trigonal cesium antimony chloride (space group P-3m1) by r2SCAN+rVV10 → band center ε_3p − E_VBM of occupied Cl states -2.99 eV
C7H5CdN3S2 (space group P21/c) by r2SCAN+rVV10 → volume 13.0 Å³ per atom
Mg5ZrPd6 (space group Immm) by r2SCAN → main component Vzz of the EFG tensor at Zr -1.95 ×10²¹ V/m², EFG asymmetry parameter η at the Zr site 0.32, magnitude of the Zr quadrupole coupling constant 8.29 MHz, highest Zr NQR frequency 2.44 MHz
Hf2VRh (space group P4/mmm) by r2SCAN → DOS at the Fermi level (SOC included) 0.82 per eV per atom, E_coh with spin-orbit coupling 6.01 eV/atom
SrMg11Zn (space group C2/m) by r2SCAN → reflectivity (450 nm) 83 %, reflectivity (550 nm) 83 %, reflectivity (633 nm) 83 %, reflectivity (650 nm) 83 %
RuBrF3 (space group Cmmm) by r2SCAN+rVV10 → hole effective mass along c 1.0 mₑ, hole effective mass along [100] 5.1 mₑ
Ag4Se2S (space group C2/m) by r2SCAN → volume-normalized absorption cross section of a small nanosphere in water (400–700 nm) 9.5 μm²/μm³, volume-normalized absorption cross section of a small nanosphere in water (700–1350 nm) 4.8 μm²/μm³
NaLiPbF6 (space group P-31c) by r2SCAN + spin-orbit coupling → SOC-induced valence-band spin splitting 0.00 meV, k-linear spin-splitting coefficient of the valence band 0.00 eV Å, SOC-induced conduction-band spin splitting 0.00 meV, spin-splitting parameter α of the conduction band 0.00 eV Å